DFT results

## B-O5Ta2 [C2/c, #15], C on the O site (C_{O}), on the 8f site with 2 Ta neighbours at a mean 1.92 Å
DFT-r2SCAN results
remark: this charge state isn't settled
C–Ta nearest-neighbour bond length for charge -2: 1.87 Å
off-center distance of the C dopant, charge state -2: 0.36 Å